rhombohedral KSbV2O8 (space group R-3)
functional: WC
electron band mass: 3.03 m_e

monoclinic Ga3B3N5As (space group Cm)
functional: PBE
electron band mass: 0.41 m_e